Computed values

Calculations on Sc3InAlN5 in R3m with PET-OMat-S (machine-learned potential) yield a ΔE_f of -1.31 eV/atom.

Calculations on titanium orthosilicate in Pmc2_1 with DFT-LDA (remark: doubtful: it includes the strain energy of another functional's geometry) yield a ΔE_f of -3.09 eV/atom.

Calculations on PbCdSSe in P4/mmm with DFT (PBEsol) yield a ΔE_f of -0.44 eV/atom.

With HSE06 hybrid DFT, we obtain for Pb3ZrTi2O9 in Pmm2 (+1% (001) biaxial strain) a computed band gap E_g of 3.38 eV.